First-principles data

When a Zn atom (bonded to 4 O; 3.30 Å from the defect) at an O vacancy holding one H (charge +1; as H on metal; the missing O was bonded to 1 In and 2 Zn; nearest metals Zn at 1.8 Å, In at 2.0 Å, Zn at 2.6 Å, Zn at 3.4 Å and Zn at 3.4 Å) in amorphous In-Ga-Zn oxide (In:Ga:Zn = 2:1:3) is calculated with r²SCAN (remark: not checked against measurements; a learned potential made the glass; without the cell's charged background, about 0.2 eV higher per unit of positive charge; with the core hole its sign may differ), the Zn 1s BE shift (initial state only) vs. mean Zn BE of the defect-free film is 0.39 eV and the change in the atom's initial-state Zn 1s binding energy on introducing the defect is 0.08 eV.
We ran r²SCAN on a Zn atom (bonded to 5 O; 3.39 Å from the defect) at an O vacancy (charge +2; the missing O was bonded to 4 Zn; nearest metals Zn at 2.3 Å, Zn at 2.4 Å, Zn at 2.4 Å, Zn at 3.3 Å and Zn at 3.4 Å) in amorphous InGaZnO4 (remark: not checked against measurements; a learned potential made the glass; without the cell's charged background, about 0.2 eV higher per unit of positive charge; with the core hole its sign may differ) and found that its Zn 1s BE shift (initial state only) vs. mean Zn BE of the defect-free film is -0.08 eV and its change in the atom's initial-state Zn 1s binding energy on introducing the defect is 0.06 eV.
When a Zn atom (bonded to 3 O and 1 H; to 4 O without the defect; 1.80 Å from the defect) at an O vacancy with one H 2.3 Å away (charge -1; as H on metal; the missing O was bonded to 1 Ga and 3 Zn; the metals nearest to the vacant site are Zn at 1.3 Å, Ga at 1.5 Å, Zn at 2.0 Å, Zn at 2.4 Å and Zn at 3.5 Å) in gallium zinc oxide (amorphous, 1 Ga per 5 Zn) is calculated with r²SCAN (remark: not checked against measurements; a learned potential made the glass; metals trap two of the electrons, and in HSE06 such forms are almost never as stable as charge +1; without the cell's charged background, about 0.2 eV higher per unit of positive charge; with the core hole its sign may differ), the Zn 1s BE shift (initial state only) vs. mean Zn BE of the defect-free film is 0.56 eV and the change in the atom's initial-state Zn 1s binding energy on introducing the defect is 0.42 eV.
We ran r²SCAN on a Zn atom (bonded to 4 O; 3.02 Å from the defect) at an O vacancy (charge 0; the missing O was bonded to 1 Ga and 3 Zn; nearest metals Zn at 1.6 Å, Ga at 1.6 Å, Zn at 1.8 Å, Ga at 3.0 Å and Zn at 3.0 Å) in gallium zinc oxide (amorphous, 1 Ga per 1 Zn) (remark: not checked against measurements; a learned potential made the glass; with the core hole its sign may differ) and found that its Zn 1s BE shift (initial state only) vs. mean Zn BE of the defect-free film is 0.24 eV and its change in the atom's initial-state Zn 1s binding energy on introducing the defect is -0.01 eV.
When a Zn atom (bonded to 4 O; 2.29 Å from the defect) at an O vacancy (charge 0; the missing O was bonded to 2 In and 2 Zn; nearest metals Zn at 1.7 Å, In at 1.8 Å, In at 2.1 Å, Zn at 2.3 Å and Zn at 3.0 Å) in indium zinc oxide (amorphous, 1 In per 1 Zn) is calculated with r²SCAN (remark: not checked against measurements; a learned potential made the glass; with the core hole its sign may differ), the Zn 1s BE shift (initial state only) vs. mean Zn BE of the defect-free film is 0.58 eV and the change in the atom's initial-state Zn 1s binding energy on introducing the defect is 0.18 eV.
We ran r²SCAN on a Zn atom (bonded to 4 O; 2.62 Å from the defect) at interstitial H (charge +1; as a hydroxyl; nearest metals Ga at 2.4 Å, Zn at 2.6 Å, Zn at 2.6 Å, Ga at 2.8 Å and Zn at 3.1 Å) in amorphous In-Ga-Zn-O (In:Ga:Zn = 1:3:6) (remark: not checked against measurements; a learned potential made the glass; without the cell's charged background, about 0.2 eV higher per unit of positive charge; with the core hole its sign may differ) and found that its Zn 1s BE shift (initial state only) vs. mean Zn BE of the defect-free film is 0.38 eV and its change in the atom's initial-state Zn 1s binding energy on introducing the defect is 0.04 eV.